Q: What does SevenNet-l3i5 (machine-learned potential) give for Al<sub>5</sub>As<sub>3</sub>InP<sub>3</sub> (P3m1, no. 156) (-1.5% uniaxial deformation along [11-20])?
A: The atomic volume is 23 Å³ per atom.